When Al1 Ni1 in Pm-3m (compressed along the [111] axis, cell otherwise free to relax) is calculated with DFT (r2SCAN) (remark: past the first instability in r2SCAN), the length of the most stretched Ni–Al bond at 24% compressive strain is 2.539 Å, the length of the most stretched Ni–Al bond at 26% compressive strain is 2.550 Å, the length of the most stretched Ni–Al bond at 28% compressive strain is 2.564 Å and the length of the most stretched Ni–Al bond at 30% compressive strain is 2.576 Å.